Calculated properties

freestanding (101)-oriented monoclinic Hf0.5Zr0.5O2 (P21/c) thin film with a thickness of 8 cation layers, alternating Hf/Zr layers, coverage of 3 H2O per 41 Å² surface cell on each side | r2SCAN on r2SCAN+rVV10 geometries (remark: not checked against measurements) | total energy referenced to the bulk monoclinic (P21/c) crystal and isolated H2O molecules at T = 0 K -1.0 meV per cation
a free-standing (100) film of 8 cation layers cut from tetragonal (P42/nmc) ZrO2, indexed on a 3.6 × 3.6 × 5.2 Å cell, with 3 H2O taken up on each face per 37 Å² cell | LDA on r2SCAN+rVV10 geometries (remark: not checked against measurements; it may have no barrier to the lower form; only metastable) | total energy referenced to the bulk monoclinic (P21/c) crystal and isolated H2O molecules at T = 0 K -80.6 meV per cation